Bi3CuO6 (P2/m) | r2SCANh | calculated band gap: 1.3 eV